Simulation summary

Task: estimate the PBE0-D3(BJ)//ωB97X-D3(BJ) result for the reaction IrF₃(NH₂)(g) → IrF₃(g) + NH₂(g) (remark: not checked against measurements).
Answer: D_0 3.19 eV

Task: estimate the B2GP-PLYP-D3(BJ)//ωB97X-D3(BJ) result for the gas-phase dissociative electron attachment e⁻ + Rh(acac) → Rh⁻ + acac (acac: acetylacetonato) (remark: not checked against measurements; a ground state's spin is unsure; an atom's spin-orbit lowering may be too small).
Answer: thermochemical reaction threshold ΔE(0 K) 2.35 eV